When the (11-20) facet of MgCa$_{2}$S$_{3}$ (space group P-3m1) (9.7 Å slab) is calculated with HSE06, the electron affinity is 2.03 eV. We ran HSE06 on an atomically thin sheet of MnCaCl4 (space group P2/m) (1 layer) and found that its electron affinity is 2.85 eV. We ran HSE06 on a chlorine atom occupying a fluorine lattice site in a sheet of AcFBrI (sublattice concentration 1/9) and found that its electron affinity is 2.72 eV. We ran rVV10 on an isolated sheet of SnZrS$_{4}$ (space group Cm) (2-layer stack) and found that its electron affinity is 6.46 eV.